First-principles data

According to r2SCAN meta-GGA, Cu$_2$LaO$_4$ in I4$_1$/a has a length of lattice vector a of 5.875 Å, a cell length c of 9.753 Å, a theoretical density of 6.511 g cm⁻³ and an average nearest-neighbour interatomic distance of 1.978 Å. According to HSEsol, phenanthrene (C$_{14}$H$_{10}$) (pressurized to 1.5 GPa) has a calculated minimum direct energy gap of 3.359 eV. According to PBEsol+DMFT, VZrRuN$_2$ in R3m (using the RuZrNbN$_2$ cell parameters) has a calculated band gap of 0.0 eV. At the DFT (PBEsol) level, Bi$_2$InLa in P6/mmm shows an average volume per atom of 31 Å³ per atom. At the DFT (PBEsol) level, Ru$_2$CeAs$_2$ in I4/mmm (+2% equibiaxial strain in (001)) shows a spin polarization near the Fermi level of 56.03 %, a largest on-site spin moment of 0.376 μ_B, a total energy per atom referenced to zero strain of 12.10 meV/atom and an average in-plane stress (σ$_{xx}$ + σ$_{yy}$)/2 (tensile > 0) of 5.550 GPa. At the MACE-MPA-0+D3(BJ) (machine-learned potential) level, SbCr2AlO6 in R3 shows a Voigt–Reuss–Hill shear modulus of 66.27 GPa, an aggregate Young's modulus Y (VRH) of 177.3 GPa, a second-order elastic constant C$_{11}$ of 291.9 GPa, a second-order elastic constant C$_{12}$ of 161.0 GPa, a second-order elastic constant C$_{13}$ of 128.1 GPa and a second-order elastic constant C$_{33}$ of 237.1 GPa. According to optB88-vdW, C10H10AgN2S8 in P-1 has an average volume per atom of 13 Å³ per atom. According to TPSS, ordered CuS$_{0.8}$Te$_{0.2}$ in I$\bar{4}$ has a near-Fermi-level density of states (DOS, window half-width ≈ 0.2 eV) of 0.783 states/eV per atom.